Computed values

formula; symmetry; case; functional; remark; result
Zr3HfO8; #25; +2% [001] uniaxial strain; DFT-PBEsol; -; "elastic strain energy 3.561 meV per atom; uniaxial tensile stress (negative in compression) 5.497 GPa"
ZrTiO4; P21; -1.5% uniaxial strain along [010]; DFT (LDA); -; "elastic strain energy 2.151 meV per atom; uniaxial tensile stress (negative in compression) -4.324 GPa"
CsAg3O2; #164; +1.6% biaxial (0001) strain at constant perpendicular cell length; DFT-PBEsol; -; "elastic strain energy 1.647 meV per atom; average in-plane normal stress (+ tensile, − compressive) 0.814 GPa"
CdZn3S2Te2; #35; ε_biax = -1% in the (010) plane; Stillinger-Weber (force field); -; "elastic strain energy 2.088 meV per atom; average in-plane normal stress (+ tensile, − compressive) -1.338 GPa"
InGaNAs; R3m; +2.4% biaxial strain in the (0001) plane, other dimensions held; PET-MAD-S 1.6 (machine-learned potential); -; "elastic strain energy 9.329 meV per atom; average in-plane normal stress (+ tensile, − compressive) 3.169 GPa"
Sn2S3Se; #46; ε_biax = +0.5% in the (001) plane; DFT-PBE; -; "elastic strain energy 0.190 meV per atom; average in-plane normal stress (+ tensile, − compressive) 0.396 GPa"
ZrTi3O8; #21; shear strain of +1.2% between the [100] and [010] directions; PET-OMat-S+D3(BJ) (machine-learned potential); -; "elastic strain energy 0.191 meV per atom; stress in shear 0.391 GPa"
ZrSiC2; #8; -3% [001] uniaxial strain; PET-MAD-S 1.6 (machine-learned potential); -; "elastic strain energy 12.21 meV per atom; uniaxial tensile stress (negative in compression) -10.51 GPa"
ZIS; -; 2D sheet, uniaxially strained by +3% along a shortest lattice vector, transverse dimensions unchanged; DFT (LDA); -; "elastic strain energy 4.892 meV per atom; 2D uniaxial stress σ (positive in tension) 3.333 N/m"
wurtzite MgO; P63mc; -1.5% biaxial strain in the (11-20) plane; MACE-MPA-0 (machine-learned potential); -; "elastic strain energy 2.795 meV per atom; average in-plane normal stress (+ tensile, − compressive) -2.385 GPa"
RhCo3Ni4Al8; #123; +2.4% [001] uniaxial strain; PET-OMAD-S (machine-learned potential); -; "elastic strain energy 1.025 meV per atom; uniaxial tensile stress (negative in compression) 1.305 GPa"
MoSeTe; #164; ε_biax = +1% in the (0001) plane; PET-OMAD-S+D3(BJ) (machine-learned potential); -; "elastic strain energy 2.399 meV per atom; average in-plane normal stress (+ tensile, − compressive) 1.840 GPa"
ZrSi5N8; Pm; -0.8% biaxial strain in the (100) plane; CHGNet 0.3.0 (machine-learned potential); -; "elastic strain energy 1.110 meV per atom; average in-plane normal stress (+ tensile, − compressive) -1.873 GPa"
Hg2STe; #156; -2% [0001] uniaxial strain; Stillinger-Weber (force field); -; "elastic strain energy 2.022 meV per atom; uniaxial tensile stress (negative in compression) -1.112 GPa"
ScAlN2; #12; ε_biax = +1.6% in the (010) plane; MACE-MPA-0+D3(BJ) (machine-learned potential); -; "elastic strain energy 7.802 meV per atom; average in-plane normal stress (+ tensile, − compressive) 7.762 GPa"
BaSb2; #11; -2.4% [001] uniaxial strain; PET-MAD-S 1.6 (machine-learned potential); doubtful: it relaxed to a cell whose proportions differ from the given one's by over 8%; "elastic strain energy 1.319 meV per atom; uniaxial tensile stress (negative in compression) -0.527 GPa"